Computed values

SevenNet-l3i5 (machine-learned potential) gives Cs2RbNa3As2 (R-3m) (remark: doubtful: the cell and its end members may not have kept one structure) an energy of mixing ΔE$_{mix}$ (reference states: Cs$_{3}$Na$_{3}$As$_{2}$ and Rb$_{3}$Na$_{3}$As$_{2}$, both in space group R$\bar{3}$m) of 12.74 meV/atom. optB86b-vdW predicts that zinc-blende CdSe (F-43m) (-1.5% uniaxial strain along [110]) has a strain energy of 0.816 meV/atom and a uniaxial stress σ (positive in tension) of -0.596 GPa. vdW-DF-cx predicts that K$_{2}$Li$_{2}$SeS (Imma) has a heat of formation of -1.42 eV per atom. r2SCAN meta-GGA predicts that CuSiP$_{2}$ (P$\bar{4}$m2) has a phonon-induced electrical resistivity parallel to the basal plane at 300 K of 21.25 μΩ·cm, a phonon-limited resistivity along the c axis at 300 K of 48.92 μΩ·cm, an EPC constant λ of 0.323 and an electron mean free path at 300 K of 8.315 nm.